Compound & Symmetry & Case & Functional & Shear modulus G [GPa] & Young's modulus [GPa] \\
\hline
BiZr5 & #155 & - & r²SCAN & 44 & 114 \\
Na6OTe2 & #225 & - & r2SCAN+rVV10 & 13 & 32 \\
LiCsCl2 & #129 & - & r2SCAN+rVV10 & 9 & 24 \\
Ta2LaLi2O7 & #139 & - & r²SCAN & 73 & 181 \\
FeSc2 & #2 & - & r²SCAN & 29 & 76 \\
spinel CdCr2S4 & Fd-3m & - & r²SCAN & 34 & 92 \\
InAu3Ag & #11 & - & r²SCAN & 17 & 49 \\
PdCr3N & #115 & - & r²SCAN & 81 & 205 \\
Cu2Bi5O12 & #12 & - & r²SCAN & 47 & 126 \\
TiV2O6 & Cm & - & r2SCAN+U & 79 & 202 \\
laihunite (Fe3Si2O8) & - & - & r2SCAN+U & 68.3 & 175 \\
Mo2ScO6 & #136 & spin-paired calculation & r²SCAN & 88.8 & 237 \\